r2SCAN predicts that GeAs$_2$STe$_3$ in #160 (on the lattice of GeSb2STe3) has an electronic DOS in a window of about ±0.2 eV centered on the Fermi energy of 0.041 states/eV per atom.